Simulation summary

- NdCoC2 (space group Cc): r2SCAN formation energy -0.31 eV/atom
- Sc4Te5Se (space group C2/m): r2SCAN+rVV10 formation energy -1.44 eV/atom
- Cs3Ti2Cl9 (space group P6_3/mmc): r2SCAN+U+rVV10 formation energy -2.17 eV/atom
- AgBi2F12 (space group P-1): r2SCAN+rVV10 formation energy -1.87 eV/atom
- AuAlSe2 (space group P42/m): r2SCAN+rVV10 formation energy -0.58 eV/atom
- Dy(H2PO2)3 (space group C2/m): r2SCAN+rVV10 formation energy -1.61 eV/atom
- Ba2Zn2ClF7 (space group P2_1/m): r2SCAN formation energy -3.27 eV/atom
- Y4Zr3O12 (space group P-1): r2SCAN formation energy -3.84 eV/atom
- La3Mo2O10 (space group P1): r2SCAN+U formation energy -2.99 eV/atom
- MnAu2Zn (space group Fm-3m): r2SCAN formation energy -0.28 eV/atom
- Sb8Se3 (space group R-3m): r2SCAN+rVV10 formation energy -0.11 eV/atom
- Sn2GeF8 (space group C2/m): r2SCAN+rVV10 formation energy -2.56 eV/atom
- SrZrTeO6 (space group P-31c): r2SCAN formation energy -2.53 eV/atom
- ScSnF7 (space group P2_1): r2SCAN formation energy -3.38 eV/atom
- SrNiP2O7 (space group P2_1/c): r2SCAN+U formation energy -2.62 eV/atom
- MnP-type RhAs: r2SCAN formation energy -0.52 eV/atom